- orthorhombic hafnium disilicide (010) deposited on hexagonal aluminum nitride (10-10), coincidence cell 2: r2SCAN+rVV10 (remark: this method failed a lab check: work of separation) work of separation 2.12 J/m²
- cubic YMg(100)/tetragonal AlInAs2(001) [zincblende (100)] interface: r2SCAN+rVV10 with HSE06 band edges (remark: this method failed a lab check: a barrier's change between two metals on one substrate) electron barrier 0.586 eV, hole barrier 0.812 eV
- Heusler Co2MnSn(100) deposited on cubic aluminum arsenide (100), coincidence cell 2: r2SCAN+rVV10 shortest distance across 2.33 Å, interface dipole 0.524 eV
- Fm-3m ErSb(100) on Fm-3m TiC(100): r2SCAN+rVV10 work of separation 1.47 J/m², shortest distance across 2.28 Å, contact potential -0.434 eV